Simulation summary

Within r²SCAN, AlBa₃As₃ in Cmce, no. 64 is found to have a B_0 of 40 GPa.